Calculations on the (10-10) surface of NiPbF6 in R-3 (4.5 Å film) with HSE06 hybrid DFT yield a largest local spin magnetic moment μ_spin of 1.789 μB.

With r2SCAN meta-GGA, we obtain for Te substituting for Cl in K4AuCl3 in Pm-3m (1 in 12) (remark: doubtful) a largest local spin magnetic moment μ_spin of 0.684 μB.

Calculations on a neutral C vacancy in HgC4N2H4Br2 in C2/m (26-atom cell) with mTASK yield a largest local spin magnetic moment μ_spin of 0.873 μB.

With r2SCAN meta-GGA, we obtain for SmBiO2Br2 in P4mm, #99 a largest local spin magnetic moment μ_spin of 4.879 μB.

Calculations on a neutral Ir interstitial in Fr3IrF6 in Fm-3m, #225 (periodic cell with 30 atoms) with DFT (PBEsol) (remark: doubtful: differences from other cells or methods may come from unequal k-meshes, smearings or other settings) yield a largest local spin magnetic moment μ_spin of 0.527 μB.

Calculations on a (111) slab of Fe3Sn in Pm-3m, #221 (film thickness 8.6 Å) with DFT (PBEsol) yield a largest local spin magnetic moment μ_spin of 2.375 μB.

Calculations on a (001) slab of Ba2CuP2O8 in C2/m, #12 (film thickness 19.8 Å) with vdW-DF-cx (remark: not the ground state) yield a largest local spin magnetic moment μ_spin of 0.129 μB.

Calculations on CsTiTe2 in C2/c, #15 with DFT-LDA yield a largest local spin magnetic moment μ_spin of 0.724 μB.

With r2SCAN meta-GGA, we obtain for a (110) slab of WMo2Cr in F-43m, #216 (film thickness 4.3 Å) (remark: doubtful) a largest local spin magnetic moment μ_spin of 2.323 μB.

With HLE16, we obtain for In2MnZr2Se6 in C2/m a largest local spin magnetic moment μ_spin of 4.555 μB.

Calculations on CmCdO2 in P4/mmm, #123 with r2SCAN meta-GGA yield a largest local spin magnetic moment μ_spin of 6.578 μB.

Calculations on Li2Cu2TeO6 in C2/m, #12 with optPBE-vdW yield a largest local spin magnetic moment μ_spin of 0.542 μB.

Calculations on the (001) surface of MoInO4 in P21/c (3.6 Å film) with r2SCAN meta-GGA yield a largest local spin magnetic moment μ_spin of 0.780 μB.

Calculations on CsVSSe2 in P-1, #2 with HSE06 hybrid DFT (remark: doubtful: the cell's symmetry or starting geometry may have kept it from a lower structure) yield a largest local spin magnetic moment μ_spin of 1.153 μB.

Calculations on a neutral Bi-on-Se antisite (next to 6 Ba) in Ba2Bi2Se5 in P-3m1 (36-atom cell) with DFT-LDA (remark: doubtful: differences from other cells or methods may come from unequal k-meshes, smearings or other settings) yield a largest local spin magnetic moment μ_spin of 0.649 μB.

Calculations on Ti4CrAlN2 in P-6m2 with HSE06 hybrid DFT yield a largest local spin magnetic moment μ_spin of 3.319 μB.